First-principles data

Within DFT-PBEsol, the (100) surface of In$_{2}$AlNSb$_{2}$ (I$\bar{4}$m2) (thickness t = 4.1 Å) is found to have a mean nearest-neighbour distance of 2.364 angstrom, a separation of the film's two opposite outermost atomic planes of 4.666 angstrom and a closest atom–atom distance of 2.047 angstrom.